First-principles data

Task: estimate the r2SCAN-D4//ωB97X-D3(BJ) result for the gas-phase dissociative electron attachment e⁻ + Ir(EtCp)(C2H4)2 → Ir(C2H4)2 + EtCp⁻ (remark: not checked against measurements).
Answer: thermochemical onset at 0 K 2.02 eV

Task: estimate the CCSD(T)//ωB97X-D3(BJ) result for the gas-phase dissociative electron attachment e⁻ + AlEtCl2 → AlCl2⁻ + C2H5 (remark: not checked against measurements).
Answer: thermochemical onset at 0 K 1.01 eV

Q: What does ωB97M-V//ωB97X-D3(BJ) give for the gas-phase dissociative ionization e⁻ + Zr(NH2)3(NMe2) → Zr(NH2)2(NMe2)⁺ + NH2 + 2 e⁻ (remark: not checked against measurements)?
A: The thermochemical onset at 0 K is 9.76 eV.

Q: What does PBE0-D3(BJ)//ωB97X-D3(BJ) give for the gas-phase dissociative electron attachment e⁻ + RuClBr → RuBr + Cl⁻ (remark: not checked against measurements)?
A: The thermochemical onset at 0 K is 0.39 eV.

Task: estimate the r2SCAN-D4//ωB97X-D3(BJ) result for dissociative ionization of gaseous Pt(CO)₃(NH₃) by electron impact to give Pt(CO)₃ + NH₃⁺ + 2 e⁻ (remark: not checked against measurements).
Answer: thermochemical onset at 0 K 10.25 eV

Q: What does CCSD(T)//ωB97X-D3(BJ) give for the gas-phase DI channel e⁻ + GaCl₃(AsH₃) → 2e⁻ + GaCl₂(AsH₃)⁺ + Cl (remark: not checked against measurements)?
A: The thermochemical onset at 0 K is 11.06 eV.

Task: estimate the r2SCAN-D4//ωB97X-D3(BJ) result for the gas-phase dissociative ionization e⁻ + tBuI → tBu⁺ + I + 2 e⁻ (parent molecule: tert-butyl iodide).
Answer: thermochemical onset at 0 K 8.85 eV

Q: What does r2SCAN-D4//ωB97X-D3(BJ) give for the electron-attachment-induced fragmentation of vapor-phase GeClBr₃ into GeClBr₂⁻ and neutral Br (remark: not checked against measurements)?
A: The thermochemical onset at 0 K is -0.68 eV.

Task: estimate the B2GP-PLYP-D3(BJ)//ωB97X-D3(BJ) result for the gas-phase dissociative ionization e⁻ + FeCpEt(CO) → FeEt(CO)⁺ (rearranged) + Cp + 2 e⁻ (remark: not checked against measurements; a ground state's spin is unsure).
Answer: thermochemical onset at 0 K 10.89 eV

Q: What does PBE0-D3(BJ)//ωB97X-D3(BJ) give for the gas-phase dissociative ionization e⁻ + In(vinyl)3 → In(vinyl)2⁺ + C2H3 + 2 e⁻ (remark: not checked against measurements)?
A: The thermochemical onset at 0 K is 8.88 eV.

Task: estimate the ωB97M-V//ωB97X-D3(BJ) result for the gas-phase ion-pair dissociation e⁻ + InH₂(NH₂) → InH(NH₂)⁺ + H⁻ + e⁻ (remark: not checked against measurements; a structure keeps a stray imaginary mode).
Answer: thermochemical onset at 0 K 8.93 eV

Task: estimate the CCSD(T)//ωB97X-D3(BJ) result for the electron-attachment-induced fragmentation of vapor-phase RuCl₂Br into RuClBr⁻ and neutral Cl (remark: not checked against measurements).
Answer: thermochemical onset at 0 K -0.29 eV